Calculated properties

Calculations on Cs2SeSO5 (space group P1) with Hartree-Fock (remark: doubtful: it includes the strain energy of another functional's geometry) yield an enthalpy of mixing ΔH_mix from the P1 end members Cs2Se2O5 and Cs2S2O5 of 6.713 meV atom⁻¹.